First-principles data

Task: estimate the CCSD(T)//ωB97X-D3(BJ) result for Rh(CH<sub>2</sub>CHCH<sub>2</sub>)(CO) + HI → RhH(CH<sub>2</sub>CHCH<sub>2</sub>)I(CO) (gas phase, oxidative addition) (remark: the same calculation in ωB97M-V missed its lab check on transition metals' reaction enthalpies).
Answer: heat of reaction ΔH at 298 K -152.8 kJ/mol

Q: What does PBE0-D3(BJ) give for the gas-phase reaction SbH3 + H2O → SbH2(OH) + H2 (remark: not checked against measurements)?
A: The heat of reaction at 298 K (ΔH, negative if exothermic) is 24.5 kJ/mol and the ΔS(298 K, 1 bar) for the reaction is -17 J/(mol K).

Task: estimate the ωB97M-V//PBE0-D3(BJ) result for the gas-phase reaction In(OEt)3 → InH(OEt)2 + MeCHO (remark: not checked against measurements).
Answer: heat of reaction at 298 K (ΔH, negative if exothermic) 68.6 kJ/mol, Gibbs free energy of reaction at 298 K and 1 bar 19 kJ/mol, Gibbs free energy of reaction at 500 K and 1 bar -18 kJ/mol and Gibbs free energy of reaction at 700 K and 1 bar -56 kJ/mol

Task: estimate the ωB97M(2)//PBE0-D3(BJ) result for the gas-phase reaction ZrCp2Cl2 + HF → ZrCp2FCl + HCl (remark: not checked against measurements).
Answer: heat of reaction at 298 K (ΔH, negative if exothermic) -6.1 kJ/mol

Task: estimate the r2SCAN-D4//PBE0-D3(BJ) result for the gas-phase reaction ZnCl(NiPr2) → ZnCl(NHiPr) + propene (remark: not checked against measurements).
Answer: heat of reaction at 298 K (ΔH, negative if exothermic) 79.2 kJ/mol

Task: estimate the ωB97M-V//PBE0-D3(BJ) result for the gas-phase reaction ZnBr2 → ZnBr + Br.
Answer: ΔH<sub>rxn</sub> at 298 K 365.8 kJ/mol

Task: estimate the PBE0-D3(BJ)//ωB97X-D3(BJ) result for the gas-phase ligand exchange Cu(iPr-amd) + SiH2Cl2 → CuCl + SiH2ClN(C(CH3)(NCH(CH3)2))(CH(CH3)2) (iPr-amd: N,N'-diisopropylacetamidinate) (remark: not checked against measurements).
Answer: heat of reaction ΔH at 298 K -52.5 kJ/mol

Q: What does CCSD(T)//ωB97X-D3(BJ) give for Ru(CO)<sub>3</sub> + CH<sub>4</sub> → RuH(CH<sub>3</sub>)(CO)<sub>3</sub> (gas phase, oxidative addition) (remark: the same calculation in ωB97M-V missed its lab check on transition metals' reaction enthalpies)?
A: The heat of reaction ΔH at 298 K is -61.3 kJ/mol.

Task: estimate the PW6B95-D3(BJ)//ωB97X-D3(BJ) result for the gas-phase ligand exchange SiCl4 + Al(C2H5)3 → SiCl3CH2CH3 + Al(C2H5)2Cl (remark: not checked against measurements).
Answer: heat of reaction ΔH at 298 K -115.6 kJ/mol

Q: What does ωB97M-V//ωB97X-D3(BJ) give for the gas-phase reaction RuO4 + Si(OH)(OSiH3)3 → RuO3(OSi(OSiH3)3)(OH) (second reactant: a molecular model of a lone silanol; surface modeled: silica) (remark: not checked against measurements; a species has a lower, rearranged form)?
A: The heat of reaction ΔH at 298 K is 95.5 kJ/mol, the Gibbs free energy of the products relative to the reactants at 100 °C and 1 bar is 165.6 kJ/mol, the Gibbs free energy of the products relative to the reactants at 200 °C and 1 bar is 184.7 kJ/mol, the Gibbs free energy of the products relative to the reactants at 300 °C and 1 bar is 203.7 kJ/mol and the Gibbs free energy of the products relative to the reactants at 400 °C and 1 bar is 222.5 kJ/mol.

Q: What does r2SCAN-D4//PBE0-D3(BJ) give for the gas-phase reaction SiMe3(NC4H8) + NH3 → SiMe3(NH2) + pyrrolidine (NC4H8: pyrrolidino) (remark: not checked against measurements)?
A: The heat of reaction at 298 K (ΔH, negative if exothermic) is 6.8 kJ/mol.

Task: estimate the ωB97M(2)//PBE0-D3(BJ) result for the gas-phase reaction Rh(Me-amd)(CO)2 → Rh(CO)2 + Me-amd (Me-amd: N,N'-dimethylacetamidinate) (remark: not checked against measurements; far from the other functionals).
Answer: ΔH<sub>rxn</sub> at 298 K 405.4 kJ/mol

Q: What does PBE0-D3(BJ) give for the gas-phase reaction Hf(iBu)(OMe)3 → HfH(OMe)3 + Me2C=CH2 (remark: not checked against measurements)?
A: The heat of reaction at 298 K (ΔH, negative if exothermic) is 108.6 kJ/mol and the ΔS(298 K, 1 bar) for the reaction is 169 J/(mol K).

Task: estimate the CCSD(T)//PBE0-D3(BJ) result for the gas-phase reaction SiH4 + HF → SiH3F + H2.
Answer: heat of reaction at 298 K (ΔH, negative if exothermic) -111.6 kJ/mol

Task: estimate the PW6B95-D3(BJ)//ωB97X-D3(BJ) result for the gas-phase oxidative addition of N₂H₄ to RhCl(PF₃) to form Rh(NH₂)₂Cl(PF₃) (remark: the same calculation in ωB97M-V missed its lab check on transition metals' reaction enthalpies; the path may end in a higher isomer of the product).
Answer: heat of reaction ΔH at 298 K -177.3 kJ/mol

Task: estimate the PBE0-D3(BJ)//ωB97X-D3(BJ) result for the insertion reaction SiH<sub>2</sub>I<sub>2</sub> + SiCl<sub>2</sub> → SiHCl<sub>2</sub>SiHI<sub>2</sub> in the gas phase.
Answer: heat of reaction ΔH at 298 K -160.4 kJ/mol